Simulation summary

PBEsol run on GdCuO2 (#194) finished: calculated band-gap energy = 2.12 eV
HSEsol+SOC run on CaTiPb2O6 (#216) finished: calculated direct band gap = 3.525 eV, 50th-percentile optical transition energy = 7.348 eV
HSE06 run on Ti2V2C3 (#160) finished: calculated band-gap energy = 0.00 eV
PBEsol run on LaNbVSi2C (#123), P = 15 GPa finished: lattice constant a = 4.067 Å, length of lattice vector c = 21.70 Å, volumetric mass density = 6.492 g cm⁻³, average nearest-neighbor distance ⟨dNN⟩ = 2.237 Å, shortest C nearest-neighbour distance = 2.034 Å, d_max from C to its first coordination shell = 2.046 Å